Computed values

Within LDA, RuO₄ (I-42m, No. 121) (external pressure of 6 GPa) (remark: without LO-TO splitting) is found to have a highest zone-center phonon frequency of 976 cm⁻¹.